Computed values

1. Rh in Fm-3m, Br migration by the interstitial mechanism, under 1 bar of Br2, as if the solution stayed dilute and no compound formed: r²SCAN+rVV10 + harmonic transition-state theory on rescaled r²SCAN geometries and vibrations (remark: not checked against measurements; the small cell strains the interstitial, raising its energy; the small cell strains the saddle, raising its energy) log10 permeability in atoms/(m·s) at 100 °C -96.2, log10 permeability in atoms/(m·s) at 400 °C -45.4, log10 permeability in atoms/(m·s) at 800 °C -21.8